formula  space group  method  result
cubic K2SnCl6  Fm-3m  DD-RSH-CAM with spin-orbit coupling  computed DD-RSH-CAM minimum direct gap minus fundamental gap 0.00 eV
Zr3Te2S2Cl4  P2/m  HSEsol  ΔHf -1.63 eV atom⁻¹
Fe2O3  No. 15  r2SCAN+U+rVV10  EFM − E_min (minimum over collinear and non-collinear orders) 266 meV per magnetic atom
Fe5O12Te2  No. 2  r2SCAN+U  magnetic moment per atom 0.11 Bohr magnetons per atom